Calculated properties

| Compound | Symmetry | Method | Compression modulus [GPa] |
|---|---|---|---|
| Sc3NbMn4 | #47 | MACE-MPA-0 (machine-learned potential) | 58 |
| Ba4SbTe2I | #139 | vdW-DF-cx | 31 |
| ordered Cs0.5Rb0.5O4Br0.5Cl0.5 | #160 | MACE-MPA-0+D3(BJ) (machine-learned potential) | 15 |
| Mn2Fe5Zn | #139 | MACE-MPA-0 (machine-learned potential) | 144 |